Calculated properties

Formula & Space group & Case & Functional & Remark & Result & measured \\
\hline
ordered In0.75Ga0.25Te0.25Se0.75 & P3m1 & - & PBE+D3(BJ) & - & cell parameter a 4.050 angstrom; c 16.59 angstrom & - \\
cubic elpasolite Cs2F6NaY & - & - & HSE06@PBE & - & calculated maximum gap around the Fermi energy 9.410 eV; calculated HOMO-LUMO energy gap ΔEHL 9.410 eV & - \\
ordered Sb2Se1.5Te1.5 & C2/m & - & revPBE+D3(BJ) & - & calculated HOMO-LUMO energy gap ΔEHL 0.123 eV & - \\
δ-Ni2Si & - & (100) facet, 9.8 Å thick layer & PET-OMAD-S (machine-learned potential) & - & specific surface energy 2.0 J m-2 & - \\
Rb2Pb2Sn2O7 & P-3 & - & MACE-MPA-0 (machine-learned potential) & - & bulk modulus B0 30 GPa & - \\
tetragonal BaO2 & I4/mmm & (001) facet, 3.5 Å thick layer & HSE06@PBE & - & EA 1.1 eV & - \\
Mg2GeSiO6 & R3 & neutral Ge vacancy, 40-atom cell & DFT-PBEsol & - & calculated maximum gap around the Fermi energy 3.775 eV; calculated HOMO-LUMO energy gap ΔEHL 0.000 eV & - \\
GeSi3Sn2 & Imm2 & - & DFT-PBE & - & ΔEf 0.2 eV atom⁻¹ & - \\
PdPt3Si4 & P21/m & - & SevenNet-0 (machine-learned potential) & - & Voigt–Reuss–Hill shear modulus 28.25 GPa; isotropic Young's modulus in the Voigt–Reuss–Hill (VRH) scheme 79.90 GPa; Poisson's ratio (Voigt–Reuss–Hill average) 0.414; polycrystalline P-wave velocity 4.205 km/s; transverse acoustic velocity vT in polycrystalline form 1.611 km/s; ΘD (elastic) 219.0 K & - \\
Na2Se3Sn & P-1 & - & DFT-PBEsol & - & volume per atom 26 Å³/atom & - \\
InNTi2 & P63/mmc & Zn incorporated on the In sublattice, Zn doping level: 25% & SCAN & - & electronic DOS in a window of about ±0.4 eV centered on the Fermi energy 0.456 states/eV per atom & - \\
INi2P & Cm & (010) facet, 3.7 Å thick layer & DFT-PBE & - & electron work function 4.7 eV & - \\
ordered In0.5Ga0.5As & P3m1 & (11-20) facet, 6.2 Å thick layer & DFT-PBEsol & - & mean distance to the closest neighbouring atom 2.488 angstrom; slab thickness between the outermost nuclei 4.759 angstrom; min. internuclear distance 2.416 angstrom & - \\
CdTi & P4/nmm & (100) facet, 8.6 Å thick layer & DFT-PBE & - & specific surface energy 1.3 J m-2 & - \\
wurtzite MgO & - & (10-10) facet, 5.7 Å thick layer & MACE-MPA-0 (machine-learned potential) & - & specific surface energy 1.3 J m-2 & MgO (Fm-3m): mean surface energy = 1 J/m² (298 K) \\
ordered SnS1.25Te0.75 & - & nanosheet & DFT-PBE & doubtful: the k-mesh, or the interpolation on it, may be too coarse & electron work function 5.1 eV & - \\
ordered Si0.5Ge2.5N4 & Pm & neutral vacant N site (site 7 of 8), 28 atoms per supercell & DFT (LDA) & - & calculated maximum gap around the Fermi energy 0.827 eV; calculated HOMO-LUMO energy gap ΔEHL 0.000 eV & - \\
ordered Sn0.5Ge0.5 & F-43m & (110) facet, 10.8 Å layer with hydrogen surface passivation & DFT-PBEsol & - & EA 3.9 eV & - \\
BiI4Li & Imma & (110) facet, 12.5 Å thick layer & DFT-PBE & - & calculated band gap Eg 1.9 eV & - \\
CuS2Sb & Pmn21 & (100) facet, 7.7 Å thick layer & DFT-PBEsol & - & specific surface energy 0.2 J m-2 & - \\
PbSSe2Sn3Te & Pmmm & - & LAK & - & volume per atom 30 Å³/atom & - \\
rock-salt ClLi & - & (110) facet, 3.6 Å thick layer & HSE06@PBE & - & calculated band gap Eg 6.5 eV & bulk ClLi (NaCl structure, Fm-3m): band gap = 9.4 eV \\
zinc-blende CTi & F-43m & (110) facet, 10.0 Å thick layer & DFT (LDA) & doubtful: it includes the strain energy of another functional's geometry & specific surface energy 2.2 J m-2 & CTi (Fm-3m): mean surface energy = 1.19 J/m² (face) \\
N3Ti2Zr & Immm & (001) facet, 9.2 Å thick layer & DFT (LDA) & - & electronic DOS in a window of about ±0.2 eV centered on the Fermi energy 0.367 states/eV per atom & - \\